First-principles data

compound & symmetry & method & result \\
\hline
cubic perovskite LiBaF3 & - & PBE0 & formation energy per atom -3.65 eV atom⁻¹ \\
CsNaO & P4/nmm & PBE & formation energy per atom -1.05 eV atom⁻¹ \\
Fe4 Ga2 Ge2 Mn2 Sc1 Si2 & Immm & r²SCAN & volume per atom 13.3 Å3/atom \\
As4 Si3 & P-43m & diffusion Monte Carlo on cohesion (with LDA's fixed nodes, against r2SCAN) & diffusion Monte Carlo correction to the cohesive energy -0.03 eV atom⁻¹ \\
Ag3 Li1 O6 Ti2 & C2/m & DD-r2SCANH with spin-orbit coupling & calculated band gap 2.89 eV \\
B1 Ba2 N3 Sr1 & P4/mmm & HSE06 & calculated minimum vertical gap between the valence and conduction bands 1.84 eV \\
AlB2-type YB2 & P6/mmm & PBE & shear modulus μ 152.7 GPa; modulus of elasticity 350 GPa \\
Ba2 O5 Zr1 & Cm & HSE06 & formation energy per atom -2.75 eV atom⁻¹ \\